Calculated properties

Crystal & Space group & Method & Result \\
\hline
tetragonal Ga$_2$MgSe$_4$ & #121 & r²SCAN & calculated density 4.500 g/cm3; ⟨d$_{NN}$⟩ 2.451 angstrom; cell length a 5.482 angstrom; lattice constant c 11.78 angstrom; ⟨d$_{NN}$⟩ (Ga site, 4-fold coordination) 2.432 angstrom \\
Ta10VMo & C2/m & r²SCAN & calculated density 15.50 g/cm3; ⟨d$_{NN}$⟩ 2.782 angstrom; cell length a 9.260 angstrom; lattice parameter b 6.543 angstrom; lattice constant c 7.297 angstrom; angle β between the conventional lattice vectors a and c 108.5 degrees \\